Calculated properties

- Hf₃ScN₄ [Pm-3m], Vac_N⁰ (next to 6 Hf), 32-atom cell, from the pure elements: SCAN+rVV10 (remark: doubtful: it includes the strain energy of another functional's geometry) formation energy 4.1 eV
- Au₆PdMg₂(010) [C2/m], 3.9 Å film: r²SCAN+SOC work function 4.7 eV
- NiLa₂Sb(010) [Pnma], 9.0 Å film: SevenNet-0 (machine-learned potential) surface energy 0.7 J/m2
- PtNbGe(11-20) [P-6m2], 12.9 Å film: r2SCAN (remark: doubtful) density of states within about 0.2 eV of the Fermi level 0.616 states/eV per atom
- In₅NAsP₂Sb [Pm]: MGGAC density of states within about 0.4 eV of the Fermi level 0.071 states/eV per atom
- Ni₃PdPtFe₅(010) [Amm2], 7.2 Å film: BLYP density of states within about 0.2 eV of the Fermi level 0.983 states/eV per atom, spin polarisation near the Fermi level -65.41 %, largest spin moment on one atom 3.027 μB
- Hf₂Cu₂GeSiBi₂ [P-4m2]: HSE06 calculated band gap 0.0 eV
- HfGe₂SiO₈ [Pm], Vac_Ge⁰ (site 1 of 2), 48-atom cell, from the pure elements: r²SCAN+D3(BJ) formation energy 12.3 eV